Calculated properties

TASK run on Al5 As1 P2 Sb2 (Imm2), at a pressure of 3 GPa finished: effective mass of electrons = 0.50 m₀
HSEsol run on C4H9N7 (P21/m), at 2 GPa finished: effective mass of electrons = 1.65 m₀
r²SCAN+rVV10 run on AgInSnTe4 (I-4) finished: effective mass of electrons = 0.12 m₀
mTASK run on F4 Sb1 Tl1 (C2) finished: effective mass of electrons = 1.03 m₀
DFT-LDA run on Hg1 K1 N3 O6 (R3) finished: effective mass of electrons = 0.52 m₀
r²SCAN run on Co1 Cu4 S7 Si2 (C2) (remark: not the ground state) finished: effective mass of electrons = 1.72 m₀
r²SCAN run on Ag1 O4 Re1 (I41cd) (remark: doubtful: two programs disagree under PBEsol) finished: effective mass of electrons = 3.55 m₀
v2-sregTM run on WMoO6 (P3m1), P3m1 order with 67% unlike pairs finished: effective mass of electrons = 1.01 m₀
r²SCAN run on Li10SnP2S12 (P42mc) finished: effective mass of electrons = 0.46 m₀
GGA-PBEsol run on NaMgSb (P4/nmm), +2% uniaxial strain along [110] finished: effective mass of electrons = 0.39 m₀
r²SCAN+D3(BJ) run on C7H5FO2 (P21) finished: effective mass of electrons = 3.31 m₀
rev-vdW-DF2 run on C32H30O8S2 (P-1), at 0.5 GPa (remark: doubtful: the k-points may have missed a band edge, or a crossing of bands) finished: effective mass of electrons = 4.10 m₀
TASK run on Kr (P63/mmc), at 0.5 GPa finished: effective mass of electrons = 0.49 m₀; vs measured: Kr (solid, Fm-3m) at ambient pressure: electron mass 0.5 m_e (from Wannier series of methyl iodide impurity, impurity absorption spectra)
r²SCAN run on O11 Sb4 Ta2 (P-1), ε_biax = -1.5% in the (001) plane (remark: doubtful) finished: effective mass of electrons = 1.50 m₀
r²SCAN run on Li9NTe3 (Pm-3m) finished: effective mass of electrons = 0.32 m₀
r²SCAN+rVV10 run on Cl4 Ge1 Mn1 (C2/m) (remark: doubtful) finished: effective mass of electrons = 1.87 m₀